The recoil ejection of F from the surface of (100) face of silicon, 2×1 reconstructed and covered with one hydrogen per dimer atom, after gaining 2.5 HF units per square nanometer (momentum imparted along the outward normal to the topmost atom, F, held to the surface by 1 F-Si bond, 1.18 nm² surface cell at 0 K) was studied in DFT-r2SCAN (remark: this method missed its lab check on differences between elements' cohesive energies), where its frozen-atom removal energy (to take neutral F far away with every atom frozen) equals 6.64 eV.

Within binary-encounter-Bethe (BEB) theory on Hartree-Fock orbitals with an ωB97M-V threshold, gaseous Ta(O)H (name: hydridooxotantalum) (remark: not checked against measurements; a ground state's spin is unsure) is found to have a total electron-impact ionization cross section at 8 eV of 0.0154 Å² and a total electron-impact ionization cross section at 10 eV of 0.407 Å².

Solute Fe atoms in titanium carbide in Fm3̄m (chemical potentials bounded by the elemental phases or spontaneous vacancy formation, competing compounds not considered) was studied in PBEsol on r2SCAN geometries (remark: not checked against measurements), where its equilibrium activation energy of diffusion as an interstitial, from its most stable site (Ti-rich) equals 4.16 eV and its equilibrium activation energy of diffusion as an interstitial, from its most stable site (C-rich) equals 4.82 eV.

Within DFT-HSE06, the Si_Ga–Zn_Ga complex in IGZO in P2/m (cation-ordered structure, total magnetic moment 1 μB for q = +1 and 0 μB for q = 0) (remark: such barriers missed their lab check, and real ones can be far lower) is found to have a classical capture barrier from the configuration-coordinate curves (electron capture at charge +1) of 0.46 eV.

Ta(110) with adsorbed CO₂ and no other surface species or termination layer (coverage 0.81 per nm², reacted: split into CO (on Ta) and O (on Ta), 1 C-O bond opened) was studied in vdW-DF2 (remark: the same calculation in r2SCAN+rVV10 missed its lab check; other products may be lower), where its reactive adsorption energy from the gas (negative if exothermic) equals -4.20 eV.

Within r2SCAN with HSE06 band edges, the Znᵢ defect in rhombohedral lanthanum aluminate (chemical potentials referenced to the elemental phases) (remark: a lower state may be missing; not checked against measurements) is found to have a formation energy with Fermi level in mid gap of 5.62 eV and a most stable charge with Fermi level in mid gap of 2 e.

Within DFT-HSE06, the Ir_Al defect in Al₈SbAs₇ in F4̄3m (site 16e of an ordered alloy, neighbours 3×As and 1×Sb, ⟨d⟩ = 2.49 Å, all Δμ = 0 (elemental references)) (remark: a hybrid suits this metal reservoir poorly; not checked against measurements) is found to have a formation energy with Fermi level in mid gap of 2.54 eV, a most stable charge with Fermi level in mid gap of 0.00 e, a formation energy with Fermi level at valence band top (charge +2) of 1.79 eV, a formation energy with Fermi level at valence band top (charge +1) of 1.92 eV, a formation energy with Fermi level at valence band top (charge 0) of 2.54 eV and a formation energy with Fermi level at valence band top (charge -1) of 3.81 eV.

The W_Sr defect in Aurivillius-phase strontium bismuth tantalate in Cmc2₁ was studied in DD-RSH-CAM, where its distance from the W atom to its nearest neighbour, O (charge +1) equals 2.05 Å, its displacement of the W atom from the lattice site (charge +1) equals 1.11 Å, its distance from the W atom to its nearest neighbour, O (charge 0) equals 2.07 Å and its displacement of the W atom from the lattice site (charge 0) equals 1.19 Å.

tetragonal (P42/nmc) ZrO2 with Y on 12.5% of the cation sites and compensating vacancies on 3.12% of the O sites (clamped to the polar phase's (001) plane at 0% biaxial strain, in its own lowest orientation, one quasi-random Zr28Y4O62 cell) was studied in HSE06 on r2SCAN+rVV10 geometries (remark: not checked against measurements; the tetragonal cell is distorted, and is tetragonal only on average), where its calculated band gap (counting any defect levels) equals 5.51 eV.

Within rev-vdW-DF2//r2SCAN+rVV10, the etch reaction 1/2 Al2O3(s) + 3 HCl(g) + PEt3(g) → AlCl3(PEt3)(g) + 1.5 H2O(g) of bulk solid Al₂O₃ in R-3c (remark: only r2SCAN+rVV10 has a lab check's verdict) is found to have an overall reaction energy per atom removed of -0.26 eV.

An O atom (bonded to 3 Ga; 3.78 Å from the defect) at an O vacancy with one H 2.9 Å away (charge -1; as H on metal; the missing O was bonded to 3 Ga; the metals nearest to the vacant site are Ga at 1.3 Å, Ga at 1.6 Å, Ga at 2.6 Å, Ga at 3.5 Å and Ga at 3.5 Å) in a-Ga₂O₃ was studied in LAK on r2SCAN geometries (remark: such values missed their lab check; a learned potential made the glass; metals trap two of the electrons), where its quadrupole coupling C_Q of ¹⁷O equals 4.62 MHz.

Within optB88-vdW on rev-vdW-DF2 geometries, an ordered monolayer of the aminosilane C11H19NSi (O-H* + R-SiMe2(NMe2) → O-SiMe2R* + HNMe2, R = benzyl) on (0001) plane of low quartz (α-SiO₂) with a silanol number of 9.7 OH/nm² (all geminal) (3.25 molecules/nm², 2 per cell) (remark: not checked against measurements) is found to have a reaction energy per molecule (from the uncoated surface and the gas, negative if favourable) of -0.70 eV.

An O atom (in CO; bonded to C) of reacted Mo(CO)6 (split into C5MoO5 (on Pd) and CO (on Pd)) on clean (111) surface of palladium (surface concentration Γ = 0.95 nm⁻²) was studied in PBEsol ΔSCF on r2SCAN+rVV10 geometries (remark: its lab check passed, but had no case like this; other products may be lower), where its core-level O 1s binding energy (from the Fermi level, calibrated to one measured line) equals 530.83 eV.

Within r2SCAN-D4//ωB97X-D3(BJ), the gas-phase ion-pair formation e⁻ + SbCl2(NEt2) → SbCl2⁻ + NEt2⁺ (rearranged) + e⁻ (remark: not checked against measurements; a ground state's spin is unsure) is found to have a thermochemical threshold energy at 0 K of 5.68 eV.

Within DD-r2SCAN, the As_Si–N_C complex in 4H-silicon carbide in P6₃mc (most stable configuration of each charge state) (remark: not checked against measurements) is found to have a lowest principal value of the elastic dipole (positive if it expands the crystal) (charge 0) of 0.0 eV, a middle principal value of the elastic dipole (positive if it expands the crystal) (charge 0) of 1.5 eV and a highest principal value of the elastic dipole (positive if it expands the crystal) (charge 0) of 22.2 eV.

An H atom (of a hydroxyl; nearest O at 1.053 and 1.44 Å; its O has Ga at 1.85 Å (which has 4 O), Ga at 1.87 Å (4 O)) at interstitial H (charge +1; as a hydroxyl; nearest metals Ga at 2.2 Å, Ga at 2.4 Å, Ga at 2.6 Å, Ga at 3.1 Å and Zn at 3.3 Å) in amorphous Ga-Zn oxide (Ga:Zn = 2:1) was studied in LAK on r2SCAN geometries (remark: such values missed their lab check, which had only other elements; a learned potential made the glass), where its quadrupole coupling C_Q of ²H equals 0.102 MHz and its field-gradient asymmetry η equals 0.21.

The Ga_Ge–In_Ge complex in germanium-I (spin magnetic moments of 0 and 1 μB in charge states 0 and -1, respectively) was studied in DFT-HSE06 (remark: the pair isn't bound at some charges; from an extrapolated curve; such barriers missed their lab check, and real ones can be far lower), where its classical capture barrier from the configuration-coordinate curves (electron capture at charge 0) equals 0.25 eV, its Marcus capture barrier (electron capture at charge 0) equals 0.48 eV, its classical capture barrier from the configuration-coordinate curves (hole capture at charge -1) equals 0.01 eV and its Marcus capture barrier (hole capture at charge -1) equals 0.00 eV.

Within DFT-HSE06, an In dangling bond (back-bonded to two As and one O) near the HfO₂/In-terminated InAs(001) interface (0.3 Å into the InAs from interface 1, the upper cation-terminated (001) face of InAs against HfO2, total charge +1, reaction: In-H → bare In + H in a nearby bond) (remark: one path at one site in one model; the bonds that change differ from those named; an end point may not be fully relaxed; not checked against measurements) is found to have an energy of the transition state relative to the neutral passivated site alone and a hole at the valence edge of InAs of 0.71 eV and an energy of the final state relative to the neutral passivated site alone and a hole at the valence edge of InAs of 0.38 eV.

Within BEEF-vdW on rev-vdW-DF2 geometries, an ordered monolayer of the sulfonic acid C10H5F17O3S (R-SO3H → RSO3* + ½ H2, R = 1H,1H,2H,2H-perfluorodecyl) on (110) face of bare molybdenum (3.58 molecules/nm², 1 per cell) (remark: this kind of calculation missed its lab check; such changes were mostly too negative) is found to have a change in work function on coating of 0.09 eV.

one Sc atom on free-standing monolayer InSe with one Se vacancy in the upper face (where it lands from above) was studied in r2SCAN+rVV10 (remark: this method missed its lab check), where its height above the sheet's mid-plane equals 3.16 Å.

Within HSE06 + one-dimensional multiphonon theory, the Al_As defect in zinc-blende aluminum arsenide in F4̄3m (spin magnetic moments of 2 and 1 μB in charge states 0 and -1, respectively) (remark: from an extrapolated curve; other routes probably dominate; such values missed their lab check badly, and real capture can be far faster) is found to have a direct multiphonon capture cross-section at 300 K (electron capture at charge 0) of 1e-20 cm², a direct multiphonon capture cross-section at 150 K (electron capture at charge 0) of 7.6e-23 cm², a direct multiphonon capture cross-section at 450 K (electron capture at charge 0) of 1.8e-19 cm², a direct multiphonon capture coefficient at 300 K (electron capture at charge 0) of 2e-13 cm³/s, an activation energy of the capture cross-section near 300 K (electron capture at charge 0) of 0.19 eV and a direct multiphonon capture cross-section at 300 K (hole capture at charge -1) of 6e-21 cm².

Within BEEF-vdW on rev-vdW-DF2 geometries, an ordered monolayer of the carboxylic acid C9H18O2 (R-COOH → RCOO* + ½ H2, R = octyl) on Ta-terminated (0001) face of θ-TaN (3.84 molecules/nm², 2 per cell) (remark: this kind of calculation missed its lab check; such changes were mostly too negative; a carboxylate has bent over, and binds through its carbon too) is found to have a change in work function on coating of -2.26 eV.

Within r2SCAN+rVV10, the reaction Si-H + CH3OH → Si-OCH3 + H2 of one molecule with one Si-H bond in hydrogenated a-Si containing 10 atomic percent hydrogen (represented by H₁₂Si₁₀₈) (minimum over the sampled bonds of this type) (remark: this method missed its lab check on reaction energies; a learned potential made the glass; some cells of the glass have a lower form) is found to have a reaction energy (from the free gas and the empty glass, with the by-product removed to the gas, negative if favourable) of -0.81 eV.

Li migration by the vacancy mechanism in V2AlC in P63/mmc (on Al's site, paired with a vacancy of Al) was studied in PBEsol on r2SCAN geometries (remark: the same calculation in r2SCAN missed its lab check), where its activation energy of diffusion at a fixed vacancy concentration equals 0.96 eV.

a missing O atom with added F near the Al₂O₃-on-Ga-terminated-GaAs(001) interface (0.1 Å into the amorphous Al2O3 from interface 1, the upper cation-terminated (001) face of GaAs against Al2O3) was studied in DFT-HSE06 (remark: one site in one model; this method missed its lab check), where its isotropic Ga-69 hyperfine coupling of the atom with the most spin (charge state 0) equals 3573.2 MHz.

The Sr_Hf–W_Hf complex in HZO in Pc (polar orthorhombic phase, Hf and Zr in alternate (001) planes, charge +1, spin 1/2, about C1 symmetry, nucleus: Sr with 8 O at 2.31 to 3.04 Å, part of the defect, 2.32 Å from the atom with the most spin) was studied in r2SCAN on HSE06 geometries (remark: this charge is never the stable one; the isotropic part lacks core polarization), where its isotropic ⁸⁷Sr hyperfine coupling a equals -24.5 MHz and its axial ⁸⁷Sr hyperfine coupling b (A∥ = a + 2b) equals -6.99 MHz.

an individual Pd adatom at the Cu(111) B-step with triangular microfacets was studied in transition-state theory on PBEsol with r2SCAN+rVV10's prefactor (remark: the same calculation in r2SCAN+rVV10 missed its lab check on barriers; the prefactor is assumed, and may be tenfold off; only a scale, as the barrier is under 3 kT), where its rate per path of descending the step by exchange (250 °C) equals 1.9e+11 s⁻¹ and its rate per path of descending the step by exchange (400 °C) equals 3.1e+11 s⁻¹.

The reaction Cu* + Cl* + HI(g) → CuI* + HCl(g) at a top Cu atom (originally bonded to 3 Cl) on (110) facet of CuCl (cell area 1.60 nm²) was studied in HSE06-D3(BJ)//r2SCAN+rVV10 (remark: not checked against measurements; the whole slab distorted, so it may not be the real surface), where its reaction energy of the ligand's uptake equals -0.68 eV.

Within r2SCAN+rVV10, the ligand transfer F* + Sn(acac)2 → acac* + SnF(acac), which hands acac to the added Zn atom (originally bonded to 5 F) on (110) surface of ZnF₂ with one extra ZnF₂ unit (cell area 1.65 nm²) is found to have a zero-point correction to the reaction energy (from the separated reactants to the separated products) of 0.00 eV.

Within r2SCAN + Kubo-Greenwood on PBEsol geometries, randomly placed Mo atoms on Ti sites in TiSi2 in Fddd (2.9 per 100 lattice sites, or 9% of the Ti sites, atoms at rest, averaged over directions) (remark: the extrapolation to zero broadening is over 20% unsure) is found to have a residual resistivity of 20.9 μΩ cm and a residual resistivity per defect concentration of 7.3 μΩ cm per % of sites.

Within DFT-r2SCAN, an O atom (bonded to 3 Ga; 3.77 Å from the defect) at interstitial H (charge -1; as a hydroxyl; nearest metals In at 2.5 Å, Ga at 2.6 Å, Ga at 2.6 Å, In at 3.0 Å and Ga at 3.2 Å) in amorphous In-Ga-O with In:Ga = 1:5 (remark: not checked against measurements; a learned potential made the glass; metals trap two of the electrons, and in HSE06 such forms are almost never as stable as charge +1; without the cell's charged background, about 0.2 eV higher per unit of positive charge; with the core hole its sign may differ) is found to have an initial-state O 1s binding-energy shift (relative to its element's mean in the defect-free film) of 0.16 eV and an initial-state O 1s binding-energy shift (relative to the same atom without the defect) of -0.10 eV.

the surface step Ni(CH₂CHCH₂)₂(ads) → Ni(CH₂CHCH₂)(ads) + CH₂CHCH₂(ads) on Ni/Si-terminated NiSi(111) with a preadsorbed N(CH₃)₂ coverage of 2.6 nm⁻² (A = 1.16 nm²) was studied in harmonic transition-state theory on rev-vdW-DF2 (remark: this method missed its lab check on clean surfaces' barriers; the layer rearranges into a higher form than its reference, and a lower one may exist; any barrier to entering the layer is left out; no saddle was found on the path; may be too fast, as any rise to the separated fragments isn't counted), where its log10 of the reaction probability per collision from the gas (300 °C, if the layer doesn't block it) equals 0.0.